{"compound": "Ru6 Sb1 Zr5", "space_group": "No. 71", "method": "r2SCAN", "4d-projected local density of states at the Fermi level per eV per zirconium atom": 0.28, "4d-projected local density of states at the Fermi level per eV per ruthenium atom": 0.58, "5s-projected local density of states at the Fermi level per eV per antimony atom": 0.013, "5p-projected local density of states at the Fermi level per eV per antimony atom": 0.13}
{"compound": "LuCoC", "space_group": "P42/mmc", "method": "r2SCAN", "5d-projected local density of states at the Fermi level per eV per lutetium atom": 0.11, "4f-projected local density of states at the Fermi level per eV per lutetium atom": 0.003, "3d-projected local density of states at the Fermi level per eV per cobalt atom": 0.75, "2p-projected local density of states at the Fermi level per eV per carbon atom": 0.11}
{"compound": "CrRh", "space_group": "C2/m", "method": "r2SCAN", "3d-projected local density of states at the Fermi level per eV per chromium atom": 0.67, "4d-projected local density of states at the Fermi level per eV per rhodium atom": 0.62}
{"compound": "In1 Nb6 W1", "space_group": "No. 200", "method": "r2SCAN", "4d-projected local density of states at the Fermi level per eV per niobium atom": 0.64, "5d-projected local density of states at the Fermi level per eV per tungsten atom": 0.70, "5s-projected local density of states at the Fermi level per eV per indium atom": 0.025, "5p-projected local density of states at the Fermi level per eV per indium atom": 0.069}
{"compound": "Ba1 Pd4 Si4", "space_group": "No. 87", "method": "r2SCAN", "5d-projected local density of states at the Fermi level per eV per barium atom": 0.56, "4d-projected local density of states at the Fermi level per eV per palladium atom": 0.052, "3p-projected local density of states at the Fermi level per eV per silicon atom": 0.12}
{"compound": "Au5 Sc4 Zn1", "space_group": "No. 123", "method": "r2SCAN", "3d-projected local density of states at the Fermi level per eV per scandium atom": 0.71, "5d-projected local density of states at the Fermi level per eV per gold atom": 0.076, "3d-projected local density of states at the Fermi level per eV per zinc atom": 0.005}
{"compound": "Cu1 Ge4 Ni2", "space_group": "No. 166", "method": "r2SCAN", "3d-projected local density of states at the Fermi level per eV per nickel atom": 0.36, "3d-projected local density of states at the Fermi level per eV per copper atom": 0.16, "4s-projected local density of states at the Fermi level per eV per germanium atom": 0.067, "4p-projected local density of states at the Fermi level per eV per germanium atom": 0.29}
{"compound": "CaMgIn2", "space_group": "P4/mmm", "method": "r2SCAN", "3d-projected local density of states at the Fermi level per eV per calcium atom": 0.55, "5s-projected local density of states at the Fermi level per eV per indium atom": 0.050, "5p-projected local density of states at the Fermi level per eV per indium atom": 0.50}
{"compound": "Cu1 Ir1 Rh1 Ti1", "space_group": "No. 216", "method": "r2SCAN", "3d-projected local density of states at the Fermi level per eV per titanium atom": 0.79, "4d-projected local density of states at the Fermi level per eV per rhodium atom": 0.73, "5d-projected local density of states at the Fermi level per eV per iridium atom": 0.69, "3d-projected local density of states at the Fermi level per eV per copper atom": 0.42}
{"compound": "Au1 Ga2 Te4", "space_group": "No. 111", "method": "r2SCAN+rVV10", "5d-projected local density of states at the Fermi level per eV per gold atom": 0.33, "4s-projected local density of states at the Fermi level per eV per gallium atom": 0.013, "4p-projected local density of states at the Fermi level per eV per gallium atom": 0.052, "5s-projected local density of states at the Fermi level per eV per tellurium atom": 0.008, "5p-projected local density of states at the Fermi level per eV per tellurium atom": 0.64}
{"compound": "W2Mn3Si", "space_group": "P63/mmc", "method": "r2SCAN", "5d-projected local density of states at the Fermi level per eV per tungsten atom": 0.46, "3d-projected local density of states at the Fermi level per eV per manganese atom": 0.50, "3p-projected local density of states at the Fermi level per eV per silicon atom": 0.064}
{"compound": "La2Ir3ZnAs4", "space_group": "P-4m2", "method": "r2SCAN", "5d-projected local density of states at the Fermi level per eV per lanthanum atom": 0.39, "4f-projected local density of states at the Fermi level per eV per lanthanum atom": 0.092, "5d-projected local density of states at the Fermi level per eV per iridium atom": 0.44, "3d-projected local density of states at the Fermi level per eV per zinc atom": 0.011, "4s-projected local density of states at the Fermi level per eV per arsenic atom": 0.046, "4p-projected local density of states at the Fermi level per eV per arsenic atom": 0.23}